* Yb-doped tetragonal (P42/nmc) HfO2 with Yb on 12.5% of cation sites and compensating vacancies on 3.12% of O sites, relaxed lattice parameters and positions (zero stress), one Hf28Yb4O62 SQS, no configurational averaging: HSE06 (remark: not checked against measurements; the tetragonal cell is distorted, and is tetragonal only on average; the cell is held, and may deform if free; nearer to cubic than to tetragonal) mean optical dielectric constant 4.35
* monoclinic (P21/c) HfO2 with La on 3.12% of the cation sites and Ta on 3.12% of the cation sites, stress-free, one quasi-random Hf30LaTaO64 cell: HSE06 (remark: not checked against measurements) mean optical dielectric constant 4.29
* Gd-doped tetragonal (P42/nmc) Hf0.5Zr0.5O2 with Gd on 6.25% of cation sites and compensating vacancies on 1.56% of O sites, +1% biaxial strain relative to the polar phase's (001) plane, lowest-energy orientation for this phase, one Hf15Zr15Gd2O63 SQS cell: r2SCAN+rVV10 (remark: not checked against measurements; the tetragonal cell is distorted, and is tetragonal only on average) mean optical dielectric constant 4.80
* polar orthorhombic (Pca21) ZrO2 with Y on 12.5% of the cation sites, Ti on 6.25% of the cation sites and compensating vacancies on 3.12% of the O sites, stress-free, one quasi-random Zr26Y4Ti2O62 cell: PBEsol (remark: not checked against measurements; the polar phase is strongly distorted) mean optical dielectric constant 5.41
* polar orthorhombic Pca21 phase of HfO2 in which aluminum replaces 6.25% of the cations, filling consecutive cation planes normal to c one at a time, and 1.56% of the oxygen atoms are removed for charge balance, unstrained Hf30Al2O63 supercell: LDA (remark: not checked against measurements) mean optical dielectric constant 5.04
* Ti-doped tetragonal Hf0.5Zr0.5O2 (P42/nmc) with 6.25% of the cation sites substituted, +1% biaxial strain relative to the polar phase's (111) plane, lowest-energy orientation for this phase, one Hf15Zr15Ti2O64 SQS cell: r2SCAN+rVV10 (remark: not checked against measurements; the tetragonal cell is distorted, and is tetragonal only on average) mean optical dielectric constant 4.98
* tetragonal (P42/nmc) Hf0.5Zr0.5O2 with Ge on 3.12% of the cation sites and uncompensated vacancies on 3.12% of the O sites, stress-free, one quasi-random Zr16Hf15GeO62 cell: HSE06 (remark: not checked against measurements; the tetragonal cell is distorted, and is tetragonal only on average) mean optical dielectric constant 4.88
* P21/c HfO2 with 50% of the cations replaced by Zr, relaxed lattice parameters and positions (zero stress), one Hf16Zr16O64 SQS, no configurational averaging: r2SCAN+rVV10 (remark: not checked against measurements) mean optical dielectric constant 4.74
* Ta-doped m-ZrO2 (space group P21/c), 12.5% Ta and 3.12% charge-compensating vacancies on the cation sites, relaxed lattice parameters and positions (zero stress), one Zr27Ta4O64 SQS, no configurational averaging: PBEsol (remark: not checked against measurements) mean optical dielectric constant 5.35
* P21/c-phase HfO2 with 6.25% of cation sites Y, 6.25% of cation sites Sc and 3.12% of O sites vacant to compensate charge, relaxed lattice parameters and positions (zero stress), one Hf28Y2Sc2O62 SQS, no configurational averaging: HSE06 (remark: not checked against measurements) mean optical dielectric constant 4.16
* Ca-doped tetragonal (P42/nmc) ZrO2 with Ca on 3.12% of cation sites and compensating vacancies on 1.56% of O sites, +1% biaxial strain relative to the polar phase's (001) plane, lowest-energy orientation for this phase, one Zr31CaO63 SQS cell: LDA (remark: not checked against measurements) mean optical dielectric constant 5.45
* monoclinic (P21/c) Hf0.5Zr0.5O2 with Be on 6.25% of the cation sites and compensating vacancies on 3.12% of the O sites, stress-free, one quasi-random Hf15Zr15Be2O62 cell: r2SCAN (remark: not checked against measurements) mean optical dielectric constant 4.52
* polar orthorhombic (Pca21) HfO2 with Sr on 9.38% of the cation sites and compensating vacancies on 4.69% of the O sites, stress-free, one quasi-random Hf29Sr3O61 cell: r2SCAN (remark: not checked against measurements; the polar phase is strongly distorted) mean optical dielectric constant 4.52
* Pca21-phase HfO2 doped with 12.5% Al and 6.25% Si (cation-site basis) and containing 3.12% compensating O vacancies (O-site basis), relaxed lattice parameters and positions (zero stress), one Hf26Al4Si2O62 SQS, no configurational averaging: r2SCAN+rVV10 (remark: not checked against measurements) mean optical dielectric constant 4.40
* Ce-doped tetragonal ZrO2 (P42/nmc) with 12.5% of the cation sites substituted, +2% biaxial strain relative to the polar phase's (111) plane, lowest-energy orientation for this phase, one Zr28Ce4O64 SQS cell: PBEsol (remark: not checked against measurements; the tetragonal cell is distorted, and is tetragonal only on average) mean optical dielectric constant 5.79
* monoclinic (P21/c) ZrO2 with La on 6.25% of the cation sites and W on 3.12% of the cation sites, stress-free, one quasi-random Zr29La2WO64 cell: HSE06 (remark: not checked against measurements) mean optical dielectric constant 4.51
* monoclinic (P21/c) ZrO2 with Mn on 6.25% of the cation sites and compensating vacancies on 3.12% of the O sites, stress-free, one quasi-random Zr30Mn2O62 cell: r2SCAN (remark: not checked against measurements) mean optical dielectric constant 4.80
* (In, Ta) co-doped monoclinic Hf0.5Zr0.5O2 (P21/c) with 3.12% In and 3.12% Ta on the cation sites, relaxed lattice parameters and positions (zero stress), one Hf15Zr15InTaO64 SQS, no configurational averaging: r2SCAN+rVV10 (remark: not checked against measurements) mean optical dielectric constant 4.76
* P21/c HfO2 with 18.8% of the cations replaced by Sn, relaxed lattice parameters and positions (zero stress), one Hf26Sn6O64 SQS, no configurational averaging: HSE06 (remark: not checked against measurements) mean optical dielectric constant 4.24
* Ge-doped tetragonal ZrO2 (P42/nmc) with 18.8% of the cation sites substituted, relaxed lattice parameters and positions (zero stress), one Zr26Ge6O64 SQS, no configurational averaging: r2SCAN+rVV10 (remark: not checked against measurements) mean optical dielectric constant 4.93
* Sm-doped monoclinic HfO2 (P21/c) with Sm on 18.8% of cation sites and charge-compensating vacancies on 4.69% of O sites, relaxed lattice parameters and positions (zero stress), one Hf26Sm6O61 SQS, no configurational averaging: LDA (remark: not checked against measurements) mean optical dielectric constant 4.83
* P21/c Hf0.5Zr0.5O2 co-doped with 12.5% Nb on the cation sublattice and 6.25% N on the anion sublattice, relaxed lattice parameters and positions (zero stress), one Hf14Zr14Nb4O60N4 SQS, no configurational averaging: HSE06 (remark: not checked against measurements) mean optical dielectric constant 4.77
* tetragonal (P42/nmc) ZrO2 with Ce on 6.25% of the cation sites, clamped to the polar phase's (001) plane at +2% biaxial strain, in its own lowest orientation, one quasi-random Zr30Ce2O64 cell: r2SCAN+rVV10 (remark: not checked against measurements; the tetragonal cell is distorted, and is tetragonal only on average) mean optical dielectric constant 4.95
* P21/c ZrO2 co-doped with 12.5% Sc on the cation sublattice and 6.25% F on the anion sublattice, relaxed lattice parameters and positions (zero stress), one Zr28Sc4O60F4 SQS, no configurational averaging: PBEsol (remark: not checked against measurements) mean optical dielectric constant 5.10
* tetragonal (P42/nmc) Hf0.5Zr0.5O2 doped with Sc on 6.25% of the cation sites, with compensating vacancies on 1.56% and uncompensated vacancies on 1.56% of the O sites, relaxed lattice parameters and positions (zero stress), one Hf15Zr15Sc2O62 SQS, no configurational averaging: r2SCAN (remark: not checked against measurements; the tetragonal cell is distorted, and is tetragonal only on average) mean optical dielectric constant 5.03
* Ga,F-codoped polar orthorhombic Hf0.5Zr0.5O2 (Pca2₁) with Ga on 6.25% of cation sites and F on 3.12% of anion sites, relaxed lattice parameters and positions (zero stress), one Hf15Zr15Ga2O62F2 SQS, no configurational averaging: r2SCAN (remark: not checked against measurements) mean optical dielectric constant 4.76
* tetragonal (P42/nmc) HfO2 with Gd on 12.5% of the cation sites and compensating vacancies on 3.12% of the O sites, stress-free, one quasi-random Hf28Gd4O62 cell: PBEsol (remark: not checked against measurements; the tetragonal cell is distorted, and is tetragonal only on average; the cell is held, and may deform if free) mean optical dielectric constant 5.06
* Er-doped monoclinic HfO2 (P21/c) with Er on 18.8% of cation sites and charge-compensating vacancies on 4.69% of O sites, relaxed lattice parameters and positions (zero stress), one Hf26Er6O61 SQS, no configurational averaging: r2SCAN (remark: not checked against measurements) mean optical dielectric constant 4.37
* tetragonal (P42/nmc) ZrO2 co-doped with Y on 6.25% and Ce on 3.12% of the cation sites, with compensating vacancies on 1.56% of the O sites, relaxed lattice parameters and positions (zero stress), one Zr29Y2CeO63 SQS, no configurational averaging: r2SCAN (remark: not checked against measurements) mean optical dielectric constant 5.07
* P21/c-phase HfO2 with 6.25% of cation sites Al, 3.12% of cation sites Si and 1.56% of O sites vacant to compensate charge, relaxed lattice parameters and positions (zero stress), one Hf29Al2SiO63 SQS, no configurational averaging: r2SCAN+rVV10 (remark: not checked against measurements) mean optical dielectric constant 4.41
* Al-doped monoclinic Hf0.5Zr0.5O2 (P21/c) with Al on 6.25% of cation sites and charge-compensating vacancies on 1.56% of O sites, relaxed lattice parameters and positions (zero stress), one Hf15Zr15Al2O63 SQS, no configurational averaging: HSE06 (remark: not checked against measurements) mean optical dielectric constant 4.29
* tetragonal (P42/nmc) Hf0.5Zr0.5O2 with Sc on 6.25% of the cation sites and Ta on 6.25% of the cation sites, stress-free, one quasi-random Hf14Zr14Sc2Ta2O64 cell: r2SCAN (remark: not checked against measurements) mean optical dielectric constant 4.93